a free-standing (011) film of 8 cation layers cut from polar orthorhombic (Pca21) HfO2, polar axis c, with 3 HF taken up on each face per 37 Å² cell by r2SCAN+rVV10 (remark: not checked against measurements) => mean bond length of F bound to 1 cation (at the polarization's negative face) 1.97 Å, mean Bader charge of F bound to 1 cation (at the polarization's negative face) -0.73 e, mean bond length of F bound to 2 cations (at the polarization's negative face) 2.09 Å, mean Bader charge of F bound to 2 cations (at the polarization's negative face) -0.77 e, mean bond length of O bound to 3 cations (at the polarization's negative face) 2.05 Å, mean Bader charge of O bound to 3 cations (at the polarization's negative face) -1.27 e
freestanding (110)-oriented monoclinic Hf0.5Zr0.5O2 (P21/c) thin film with a thickness of 8 cation layers, alternately stacked Hf and Zr planes, 2 F replacing one O at a coverage of 3 substitution(s) per 38 Å² cell on each face by r2SCAN+rVV10 (remark: not checked against measurements) => mean bond length of F bound to 1 cation (at the face with the lower vacuum level) 1.88 Å, mean Bader charge of F bound to 1 cation (at the face with the lower vacuum level) -0.65 e, mean bond length of F bound to 2 cations (at the face with the lower vacuum level) 2.17 Å, mean Bader charge of F bound to 2 cations (at the face with the lower vacuum level) -0.76 e, mean bond length of O bound to 3 cations (at the face with the lower vacuum level) 2.08 Å, mean Bader charge of O bound to 3 cations (at the face with the lower vacuum level) -1.27 e
a free-standing (111) film of 2 cation layers cut from polar orthorhombic (Pca21) ZrO2, polar axis c, with 4 × (O replaced by 2 F) on each face per 46 Å² cell, faces named by its polarization as cut by r2SCAN+rVV10 (remark: not checked against measurements; the film left that phase as it relaxed, and what it became depends on the search; the phase may yet survive in DFT) => mean bond length of F bound to 1 cation (at the polarization's positive face) 1.88 Å, mean Bader charge of F bound to 1 cation (at the polarization's positive face) -0.65 e, mean bond length of F bound to 2 cations (at the polarization's positive face) 2.13 Å, mean Bader charge of F bound to 2 cations (at the polarization's positive face) -0.73 e, mean bond length of F bound to 3 cations (at the polarization's positive face) 2.24 Å, mean Bader charge of F bound to 3 cations (at the polarization's positive face) -0.79 e